First-principles data

TaNbP$_2$ in P4/mmm was studied in DFT (PBEsol) (remark: doubtful), where its mean density of states in a window of roughly ±0.2 eV centred on E$_F$ equals 0.683 states/eV per atom and its mean Fermi velocity ⟨v$_F$⟩ equals 6.250 10⁵ m/s. Within DFT (PBEsol), In$_3$Ge in Fm-3m (remark: doubtful) is found to have a mean density of states in a window of roughly ±0.2 eV centred on E$_F$ of 0.386 states/eV per atom. Within rev-vdW-DF2, MoReS$_2$Se$_2$ in P-6m2 (+1% equibiaxial strain in (0001)) is found to have a mean density of states in a window of roughly ±0.2 eV centred on E$_F$ of 0.461 states/eV per atom, an E$_{strained}$ − E$_{unstrained}$ of 1.989 meV/atom and an average in-plane stress (tensile positive) of 1.560 GPa. Ta$_2$TiVC$_4$ in C2/m was studied in DFT (PBEsol), where its mean density of states in a window of roughly ±0.2 eV centred on E$_F$ equals 0.411 states/eV per atom. Si4GeC3 in P-43m was studied in vdW-DF-cx (remark: doubtful), where its mean density of states in a window of roughly ±0.2 eV centred on E$_F$ equals 0.110 states/eV per atom. PtPdGe2 in Pmc21 (+3% uniaxial strain along [001]) was studied in DFT (PBE), where its mean density of states in a window of roughly ±0.2 eV centred on E$_F$ equals 0.267 states/eV per atom. ZrMoSiGe in Pmmm was studied in r2SCAN meta-GGA, where its mean density of states in a window of roughly ±0.2 eV centred on E$_F$ equals 0.521 states/eV per atom and its mean Fermi velocity ⟨v$_F$⟩ equals 5.765 10⁵ m/s. Within r2SCAN meta-GGA, ScTaAl$_2$As$_2$ in F222 is found to have a mean density of states in a window of roughly ±0.2 eV centred on E$_F$ of 0.405 states/eV per atom. Within DFT (PBE), In$_4$AlPAs$_4$ in I4mm (remark: doubtful) is found to have a mean density of states in a window of roughly ±0.2 eV centred on E$_F$ of 0.453 states/eV per atom. An atomically thin sheet of iron telluride was studied in DFT (PBE) (remark: doubtful), where its mean density of states in a window of roughly ±0.2 eV centred on E$_F$ equals 0.520 states/eV per atom and its DOS spin polarization near E$_F$ equals 13.49 %. molybdenum mononitride in P6$_3$/mmc (external pressure of 12 GPa) was studied in DFT-LDA, where its mean density of states in a window of roughly ±0.2 eV centred on E$_F$ equals 0.377 states/eV per atom. Within RPBE, α′-Ag3In in Pm-3m (+0.5% biaxial strain in the (110) plane) is found to have a mean density of states in a window of roughly ±0.2 eV centred on E$_F$ of 0.288 states/eV per atom and a mean Fermi velocity ⟨v$_F$⟩ of 12.46 10⁵ m/s. CoCu in P-6m2 (-1.6% equibiaxial strain in (10-10)) was studied in WC, where its mean density of states in a window of roughly ±0.2 eV centred on E$_F$ equals 1.042 states/eV per atom, its mean Fermi velocity ⟨v$_F$⟩ equals 3.105 10⁵ m/s, its DOS spin polarization near E$_F$ equals -66.14 % and its largest local magnetic moment (spin contribution) equals 1.611 μB. Within DFT (PBEsol), an atomically thin sheet of VWSe$_4$ (using the MoWSe$_4$ cell parameters) is found to have a mean density of states in a window of roughly ±0.2 eV centred on E$_F$ of 0.644 states/eV per atom and a largest local magnetic moment (spin contribution) of 0.261 μB. Within SCAN, MgW in Cmmm (-0.75% equibiaxial strain in (001)) is found to have a mean density of states in a window of roughly ±0.2 eV centred on E$_F$ of 0.519 states/eV per atom, a mean Fermi velocity ⟨v$_F$⟩ of 5.469 10⁵ m/s, an E$_{strained}$ − E$_{unstrained}$ of 2.567 meV/atom and an average in-plane stress (tensile positive) of -3.330 GPa. Within revPBE, NbSF$_2$ in P4/mmm (-3% equibiaxial strain in (001)) is found to have a mean density of states in a window of roughly ±0.2 eV centred on E$_F$ of 0.440 states/eV per atom, a mean Fermi velocity ⟨v$_F$⟩ of 5.183 10⁵ m/s, an E$_{strained}$ − E$_{unstrained}$ of 31.73 meV/atom and an average in-plane stress (tensile positive) of -9.010 GPa.